First-principles data

a 4-atom Ta cluster on bare cubic TaN(100), distorted by GGA-PBEsol (remark: a soft, vacancy-free slab, unlike the real crystal; the same calculation in r2SCAN+rVV10 missed its lab check; reactions weren't searched for, so a lower one may exist) -> relative energy of the surface-bond-cleaving geometry versus the lowest-lying intact geometry -0.57 eV
cluster of 6 Cu atoms on the bare InP(110) surface by r2SCAN+rVV10 (remark: this method missed its lab check; reactions weren't searched for, so a lower one may exist) -> relative energy of the surface-bond-cleaving geometry versus the lowest-lying intact geometry -1.02 eV
2-atom W cluster on hydroxylated α-Al2O3(0001), with 15.3 bridging OH per nm² by r2SCAN+rVV10 (remark: this method missed its lab check; reactions weren't searched for, so a lower one may exist) -> relative energy of the surface-bond-cleaving geometry versus the lowest-lying intact geometry -1.53 eV
cluster of 3 Ru atoms on the bare RuO2(110) surface by GGA-PBEsol (remark: the slab's magnetism may be an artefact; the same calculation in r2SCAN+rVV10 missed its lab check; reactions weren't searched for, so a lower one may exist) -> relative energy of the surface-bond-cleaving geometry versus the lowest-lying intact geometry -0.29 eV
a 5-atom Mo cluster on α-cristobalite SiO2(101) with 4.9 Si-H per nm² by r2SCAN+rVV10 (remark: this method missed its lab check; reactions weren't searched for, so a lower one may exist) -> relative energy of the surface-bond-cleaving geometry versus the lowest-lying intact geometry -1.89 eV
Rh_4/(2×2)-O/Ru(0001) (θ_O = 0.25 ML, O at hcp sites) by r2SCAN+rVV10 (remark: the slab's magnetism may be an artefact; this method missed its lab check; reactions weren't searched for, so a lower one may exist) -> relative energy of the surface-bond-cleaving geometry versus the lowest-lying intact geometry -0.92 eV
Ru_3/1T-HfS2 (monolayer) by r2SCAN+rVV10 (remark: this method missed its lab check; reactions weren't searched for, so a lower one may exist) -> relative energy of the surface-bond-cleaving geometry versus the lowest-lying intact geometry -1.41 eV
Ir5 cluster on Co(0001) by RPBE (remark: the same calculation in r2SCAN+rVV10 missed its lab check; reactions weren't searched for, so a lower one may exist) -> relative energy of the surface-bond-cleaving geometry versus the lowest-lying intact geometry -0.37 eV
3-atom rhodium nucleus on the surface of monolayer MoSe2 by r2SCAN+rVV10 (remark: this method missed its lab check; reactions weren't searched for, so a lower one may exist) -> relative energy of the surface-bond-cleaving geometry versus the lowest-lying intact geometry -1.41 eV
a 5-atom Ti cluster on bare GaN(10-10) by r2SCAN+rVV10 (remark: this method missed its lab check; reactions weren't searched for, so a lower one may exist) -> relative energy of the surface-bond-cleaving geometry versus the lowest-lying intact geometry -3.00 eV
a 6-atom Au cluster on bare Ge(100), with buckled dimers (p(2×2)) by r2SCAN+rVV10 (remark: this method missed its lab check; reactions weren't searched for, so a lower one may exist) -> relative energy of the surface-bond-cleaving geometry versus the lowest-lying intact geometry -0.59 eV
Mo_3 on TiN(111) with the next N plane completely substituted by F by r2SCAN+rVV10 (remark: an idealized termination; this method missed its lab check; reactions weren't searched for, so a lower one may exist) -> relative energy of the surface-bond-cleaving geometry versus the lowest-lying intact geometry -2.99 eV